First-principles data

formula; symmetry; case; functional; remark; result
Cr₃B₂; P4/mbm; (101) slab, 5.1 Å slab; DFT-LDA; -; "N(E) within ~0.2 eV of EF 0.904 states/eV per atom; electron spin polarization in an energy window around EF 5.44 %; maximum local spin moment 0.633 Bohr magnetons"
Zr2PtSi2; P4/mbm; (100) surface, 12.7 Å film; HISS+SOC; -; N(E) within ~0.2 eV of EF 0.317 states/eV per atom
Fe5B2; Cmmm; (100) surface, 7.2 Å film; DFT (PBEsol); -; "N(E) within ~0.2 eV of EF 0.792 states/eV per atom; electron spin polarization in an energy window around EF -32.60 %; maximum local spin moment 2.848 Bohr magnetons"
NiSnBi; -; (112̄0) slab, ≈8-Å-thick layer with the outermost Sn substituted by In, indices in the ordered crystal's lattice basis; r2SCAN meta-GGA; -; N(E) within ~0.2 eV of EF 0.656 states/eV per atom
YScAuAg; P4mm; (110) surface, 4.9 Å film; r²SCAN+SOC; -; N(E) within ~0.2 eV of EF 0.750 states/eV per atom
LaRhNiAl2; P4/nmm; (100) surface, 6.4 Å film; BEEF-vdW; doubtful; N(E) within ~0.2 eV of EF 0.774 states/eV per atom
BaPdSi₃; I4mm; (100) slab, 4.4 Å slab; r2SCAN meta-GGA; -; N(E) within ~0.2 eV of EF 0.503 states/eV per atom
ZrTi₅; P6̄2m; -; HSE06 hybrid DFT; -; N(E) within ~0.2 eV of EF 0.566 states/eV per atom
TiMoSe4; Cm; -; HSE06+D3(BJ); -; N(E) within ~0.2 eV of EF 0.353 states/eV per atom
Ca₈Y; I4/mmm; (001) slab, 5.4 Å slab; DFT-LDA; doubtful; N(E) within ~0.2 eV of EF 1.544 states/eV per atom
ZrTiMo2C4; C2/m; (010) surface, 7.7 Å film; BEEF-vdW; -; N(E) within ~0.2 eV of EF 0.608 states/eV per atom
Fe₇Si; I4/mmm; (100) slab, 5.9 Å slab; DFT (PBEsol); -; "N(E) within ~0.2 eV of EF 1.000 states/eV per atom; electron spin polarization in an energy window around EF -22.97 %; maximum local spin moment 2.554 Bohr magnetons"